compound & case & theory & remark & adsorption energy E$_{ads}$ of the reactant (negative = exothermic) [eV] & ΔE$_{rxn}$ (separated reactants → separated products) [eV] & reaction energy ΔE from non-interacting reactants to adsorbed products, desorption not included [eV] & energy change on desorption of the product molecule (adsorbed → gas) [eV] \\
\hline
Si(111) slab whose topmost Si atoms each carry one H & reaction Si-H* + MgCp2 → Si-Mg(C5H5)* + CpH (ligand exchange on a hydrogen-ended surface), lateral cell size 1.15 nm² & rev-vdW-DF2//r2SCAN+rVV10 & not checked against measurements & -0.39 & 0.49 & 0.11 & 0.39 \\